DFT-r2SCAN run on Mg2Cu2SnGe [P-4m2] finished: energy width ΔE of the transparent range above the lowest plasmon resonance = 0.00 eV, hyperbolic window width ΔE = 0.00 eV, C*ab = 55, CIE L* = 56, a* = 50, yellowness (b*) = -21
r2SCAN+rVV10 run on Na4Ba3SrTi4Ta4O24 [R3m, #160] finished: mass per unit volume = 6.35 g/cc, energy above the lowest-energy combination of other phases = 26 meV atom⁻¹, cohesive energy of the solid = 6.56 eV/atom